First-principles data

Calculations on alacranite (As8S9) in P2/c with G0W0 from r2SCAN, before the exciton yield a computed fundamental gap from G0W0 without electron–hole interaction of 2.84 eV.

Calculations on Cs2HfF6 in P-3m1 with G0W0 from r2SCAN, before the exciton yield a computed fundamental gap from G0W0 without electron–hole interaction of 12.00 eV.

Calculations on beta-HfMo2O8 in C2/c with G0W0 from r2SCAN, before the exciton yield a computed fundamental gap from G0W0 without electron–hole interaction of 4.84 eV.

With G0W0 from r2SCAN, before the exciton, we obtain for Ti₂SnO₆ in P3̄1m, #162 a computed fundamental gap from G0W0 without electron–hole interaction of 3.62 eV.

With G0W0 from r2SCAN, before the exciton, we obtain for Sr₂VO₄Cl in Pbcm, #57 a computed fundamental gap from G0W0 without electron–hole interaction of 6.55 eV.

With G0W0 from r2SCAN, before the exciton, we obtain for chalcopyrite CdSiAs₂ in I4̄2d, #122 a computed fundamental gap from G0W0 without electron–hole interaction of 1.49 eV.

With G0W0 from r2SCAN, before the exciton, we obtain for HfSe₂Br₂ in C2/m, #12 a computed fundamental gap from G0W0 without electron–hole interaction of 2.51 eV.

With G0W0 from r2SCAN, before the exciton, we obtain for Y₃AlO₆ in Cmc2₁, #36 a computed fundamental gap from G0W0 without electron–hole interaction of 6.74 eV.

Calculations on rutile GeO₂ with G0W0 from r2SCAN, before the exciton yield a computed fundamental gap from G0W0 without electron–hole interaction of 4.30 eV.

Calculations on MgZn₂Se₃ in Cc, #9 with G0W0 from r2SCAN, before the exciton yield a computed fundamental gap from G0W0 without electron–hole interaction of 3.32 eV.

With G0W0 from r2SCAN, before the exciton, we obtain for CdSiN₂ in Pna2₁, #33 a computed fundamental gap from G0W0 without electron–hole interaction of 3.09 eV.

Calculations on GaNbO4 in C2/m with G0W0 from r2SCAN, before the exciton yield a computed fundamental gap from G0W0 without electron–hole interaction of 5.72 eV.

Calculations on Te₂SeO₇ in Pmn2₁, #31 with G0W0 from r2SCAN, before the exciton yield a computed fundamental gap from G0W0 without electron–hole interaction of 5.20 eV.

With G0W0 from r2SCAN, before the exciton, we obtain for NaGeSbO₅ in C2/c, #15 a computed fundamental gap from G0W0 without electron–hole interaction of 5.00 eV.

With G0W0 from r2SCAN, before the exciton, we obtain for SiS₂ in P2₁/c, #14 a computed fundamental gap from G0W0 without electron–hole interaction of 4.87 eV.

With G0W0 from r2SCAN, before the exciton, we obtain for K₂HfF₆ in C2/c, #15 a computed fundamental gap from G0W0 without electron–hole interaction of 11.21 eV.

With G0W0 from r2SCAN, before the exciton, we obtain for MgZr₂O₅ in Cmcm, #63 a computed fundamental gap from G0W0 without electron–hole interaction of 6.89 eV.